Computed values

## antipolar orthorhombic (Pbca) ZrO2 with Ge on 6.25% of the cation sites, clamped to the polar phase's (001) plane at +3% biaxial strain, in its own lowest orientation, one quasi-random Zr30Ge2O64 cell
DFT-LDA results
remark: not checked against measurements
min(apc, bpc, cpc): 4.840 Å
intermediate pseudo-cubic cell parameter: 5.148 Å
longest pseudocubic lattice parameter: 5.385 Å

## TS for inward diffusion of C at Ru(10-10), C coverage 1.4 atoms/nm², between the most stable surface site and the most stable subsurface site up to 2.15 Å deep
rev-vdW-DF2 results
frequency ν of the softer of the two C vibrations perpendicular to the diffusion path, host held fixed: 517 cm^-1
higher frequency of the two C modes orthogonal to the reaction coordinate in a rigid host: 646 cm^-1